Computed values

Ag$_{9}$GaS$_{6}$ (P1)
functional: r²SCAN with spin–orbit coupling
remark: The undoped crystal's own electrons and holes change the coefficient by 10 μV/K or more up to 10¹⁹ per cm³ at 600 K and up to 10²⁰ at 900 K, and the second set's often at heavier doping and lower temperature too. Those values, of which some even have their sign reversed, hang on the gap, and on giving electrons and holes the same relaxation time. r2SCAN usually makes a gap too narrow. HSE06 gives these bands a gap of 0.89 eV
conductivity-to-relaxation-time ratio (undoped, most conductive direction, 300 K): 0.0022 ×10¹⁸ per Ω m s
conductivity-to-relaxation-time ratio (undoped, most conductive direction, 600 K): 0.20 ×10¹⁸ per Ω m s
conductivity-to-relaxation-time ratio (undoped, most conductive direction, 900 K): 1.1 ×10¹⁸ per Ω m s
undoped electrical conductivity over relaxation time along the second principal axis at 300 K: 0.0018 ×10¹⁸ per Ω m s
undoped electrical conductivity over relaxation time along the second principal axis at 600 K: 0.17 ×10¹⁸ per Ω m s
undoped electrical conductivity over relaxation time along the second principal axis at 900 K: 0.93 ×10¹⁸ per Ω m s